compound, space group, theory, computed energy gap [eV]
ZrMgO₃, P4mm, optB88-vdW, 2.44